First-principles data

Compound; Symmetry; Functional; Remark; Enthalpy of mixing ΔH_mix from the F-43m end members MgYHgTl and MgYHgIn [meV per atom]
Mg3Y3Hg3Tl2In; Imm2; LDA; doubtful: it includes the strain energy of another functional's geometry; -0.101